Simulation summary

H/Ge(110) at a coverage of one H on every top-layer Ge atom, etch step (*Ge)(*GeH)GeBr2 + HBr(g) → (*Ge)GeBr3 + *GeH2 (HBr breaking the Ge-Ge chain bond; once the site has reacted with 1 HBr), periodic slab with a lateral area of 1.36 nm² by r²SCAN+rVV10 (remark: other bonds change too) → Ge-Br distance at the transition state (a bond that the reaction forms) 3.47 Å, Ge-H distance at the transition state (a bond that the reaction forms) 1.98 Å, scissile Br–H bond length in the transition structure 1.55 angstrom, scissile Ge–Ge bond length in the transition-state geometry 3.38 angstrom